DFT results

optB88-vdW//rev-vdW-DF2 run on reaction EtCpH* → (EtCp)* + H* on Ni/Si-terminated NiSi(111) precovered with 1.9 (EtCp) per nm², 1.54 nm² cell, EtCpH: 1-ethylcyclopentadiene (remark: the same calculation in rev-vdW-DF2 missed its lab check on clean surfaces' barriers; any barrier to entering the layer is left out) finished: E_TS relative to the gas-phase reactant = -1.26 eV
RPBE//rev-vdW-DF2 run on MoCl₅(ads) → MoCl₄(ads) + Cl(ads) on Mo(321) at a B precoverage of 16.2 nm⁻², 1.11 nm² of surface per periodic cell (remark: the search may have missed a lower arrangement of the layer) finished: E_TS relative to the gas-phase reactant = -1.96 eV
rev-vdW-DF2 run on SiCl₂(ads) → SiCl(ads) + Cl(ads) on Mo₃Si(110) (Si termination, N precoverage 14.8 nm⁻²), 1.35 nm² of surface per periodic cell (remark: this method missed its lab check on clean surfaces' barriers; the layer has a lower arrangement that the search missed; the surface itself rearranges; may include a further rebuilding of the surface; any barrier to entering the layer is left out) finished: E_TS relative to the gas-phase reactant = -1.88 eV
RPBE//rev-vdW-DF2 run on reaction Ir(C2H4)2(Cp)* → Ir(C2H4)(Cp)* + C2H4* on Ir(211) precovered with 7.7 NH per nm², 1.82 nm² of surface per periodic cell (remark: the barrier may be too high, as the path starts above the reactants' lowest state; DFT didn't follow the whole path) finished: E_TS relative to the gas-phase reactant = 2.67 eV
optB88-vdW//rev-vdW-DF2 run on the reaction Rh(EtCp)(cod)* → Rh(cyclo[C(CHCH3)CHCHCHCH])(cod)* + H* on Rh(211) precovered with 7.9 O per nm², 1.78 nm² cell, cod: 1,5-cyclooctadiene (remark: the same calculation in rev-vdW-DF2 missed its lab check on clean surfaces' barriers; the barrier may be too high, as the path starts above the reactants' lowest state; the surface itself rearranges; the layer rearranges into a higher form than its reference, and a lower one may exist; any barrier to entering the layer is left out) finished: E_TS relative to the gas-phase reactant = -0.31 eV
RPBE//rev-vdW-DF2 run on the reaction CH3CH(CH3)OH* → CH3C(CH3)OH* + H* on Ru(0001) precovered with 2.9 PF3 per nm², 1.02 nm² cell (remark: any barrier to entering the layer is left out) finished: E_TS relative to the gas-phase reactant = 1.24 eV
rev-vdW-DF2 run on reaction AlI3* → AlI2* + I* on Al-terminated γ-TiAl(110) precovered with 17.5 F per nm², 1.37 nm² of surface per periodic cell (remark: this method missed its lab check on clean surfaces' barriers; the layer has a lower arrangement that the search missed; the surface itself rearranges; the layer rearranges into a lower form than its reference; the search may have missed a lower arrangement of the layer; may include a further rebuilding of the surface; the path may rise further; any barrier to entering the layer is left out; only an estimate, as no saddle converged) finished: E_TS relative to the gas-phase reactant = -0.74 eV
r²SCAN+rVV10//rev-vdW-DF2 run on reaction Ti(N(CH3)2)2Cl2* → Ti(N(CH3)2)Cl2* + N(CH3)2* on Si-terminated C54-TiSi2(111) precovered with 17.6 Ti per nm², 1.36 nm² of surface per periodic cell (remark: the same calculation in rev-vdW-DF2 missed its lab check on clean surfaces' barriers; the program warned about an electronic state) finished: E_TS relative to the gas-phase reactant = -4.54 eV, E_TS(covered) − E_TS(clean), both relative to the gas phase = -3.02 eV
RPBE//rev-vdW-DF2 run on the reaction AlH3(N(CH3)3)* → AlH3* + N(CH3)3* on Al-terminated Al3Ta(110) precovered with 7.2 Cl per nm², 1.4 nm² cell (remark: the layer has a lower arrangement that the search missed; the surface itself rearranges; may include a further rebuilding of the surface; further bonds break past the saddle) finished: E_TS relative to the gas-phase reactant = 0.66 eV, E_TS(covered) − E_TS(clean), both relative to the gas phase = 0.96 eV
RPBE//rev-vdW-DF2 run on the reaction SiH2I2* → SiH2I* + I* on Si-terminated CoSi2(111) precovered with 2.7 Me-amd per nm², 1.49 nm² cell, Me-amd: N,N'-dimethylacetamidinate (remark: the layer has a lower arrangement that the search missed; the barrier may be too low, as DFT didn't follow the whole path) finished: E_TS relative to the gas-phase reactant = 1.37 eV
optB88-vdW//rev-vdW-DF2 run on reaction Ni(iPr-dad)2* → Ni(CH3CH(CH3)NCHCHNC(CH3)CH3)(iPr-dad)* + H* on Al/Ni-terminated NiAl(110) precovered with 1.8 CH3CH(CH2)CH3 per nm², 1.64 nm² cell, iPr-dad: 1,4-diisopropyl-1,4-diazabutadiene (remark: the same calculation in rev-vdW-DF2 missed its lab check on clean surfaces' barriers; any barrier to entering the layer is left out) finished: E_TS relative to the gas-phase reactant = -0.82 eV
optB88-vdW//rev-vdW-DF2 run on surface reaction RhCl₃* ⟶ RhCl₂* + Cl* over Si-terminated MnP-type RhSi (011) (b < a < c) bearing 12.6 Si per nm² of precoverage, 1.58 nm² of surface per periodic cell (remark: the same calculation in rev-vdW-DF2 missed its lab check on clean surfaces' barriers; the surface itself rearranges; the layer rearranges into a higher form than its reference, and a lower one may exist; the search may have missed a lower arrangement of the layer; only an estimate, as no saddle converged) finished: E_TS relative to the gas-phase reactant = -5.59 eV
optB88-vdW//rev-vdW-DF2 run on the reaction Cu(P(CH3)3)(acac)* → Cu(P(CH3)3)* + acac* on Al-terminated θ-CuAl2(001) precovered with 1.6 acac per nm², 1.83 nm² cell, acac: acetylacetonate (remark: the same calculation in rev-vdW-DF2 missed its lab check on clean surfaces' barriers; the layer rearranges into a higher form than its reference, and a lower one may exist; any barrier to entering the layer is left out; only an estimate, as no saddle converged) finished: E_TS relative to the gas-phase reactant = -3.86 eV